| formula | space group | case | functional | result | experiment |
|---|---|---|---|---|---|
| hexagonal chromium disilicide | - | uniaxial strain ∥ [0001]: -2.4% | HSE06 hybrid DFT | calculated smallest direct gap 1.573 eV | unstrained CrSi2 (P6222): smallest direct gap 0.67 eV (optical absorption) |
| In3Ga2P5 | R3m | -1.5% biaxial strain in the (0001) plane | DFT-LDA | volume 22.3 Å³ per atom | - |